Within hybrid DFT (HSE06), the (0001) surface of cesium bismuth bromide Cs<sub>3</sub>Bi<sub>2</sub>Br<sub>9</sub> (P-3m1, trigonal) (CsBr<sub>3</sub>-terminated, with Bi beneath, from the bulk band edges) is found to have an electron affinity of 3.4 eV.